Simulation summary

amorphous InGaZnO4 of low density (5.24 g/cm³), O atom (bonded to 1 In and 2 Ga at 1.87 to 2.09 Å), defect-free, quenched sample 3 by DFT-r2SCAN (remark: such values missed their lab check; a learned potential made the glass) -> ¹⁷O quadrupolar coupling constant C_Q 4.74 MHz, ηQ 0.47
a-InGaZnO (In:Ga:Zn = 1:2:1), O atom (neighbours Ga at 1.83 Å (which has 4 O), Zn at 1.95 Å (4 O), In at 2.21 Å (6 O), Zn at 2.26 Å (4 O); 2.95 Å from the defect) at an O vacancy (charge 0; the missing O was bonded to 1 In, 1 Ga and 1 Zn; nearest metals Ga at 1.6 Å, Zn at 1.8 Å, In at 2.0 Å, Zn at 3.4 Å and Ga at 3.5 Å) by LAK on r²SCAN geometries (remark: such values missed their lab check; a learned potential made the glass) -> ¹⁷O quadrupolar coupling constant C_Q 2.32 MHz, ηQ 0.83
amorphous oxide of In and Zn in the atomic ratio 1:3, O atom (bonded to 1 In and 3 Zn; 3.92 Å from the defect) at interstitial H (charge -1; as H on metal; nearest metals Zn at 1.7 Å, Zn at 1.7 Å, In at 2.6 Å, Zn at 2.8 Å and Zn at 3.0 Å) by LAK on r²SCAN geometries (remark: such values missed their lab check; a learned potential made the glass; usually not the lowest form at this charge; includes a lasting rearrangement of the glass) -> ¹⁷O quadrupolar coupling constant C_Q 2.81 MHz
amorphous oxide of In and Zn in the atomic ratio 1:5, O atom (bonded to 4 Zn at 1.94 to 2.01 Å), no defects, quench #2 by LAK on r²SCAN geometries (remark: such values missed their lab check; a learned potential made the glass) -> ¹⁷O quadrupolar coupling constant C_Q 1.50 MHz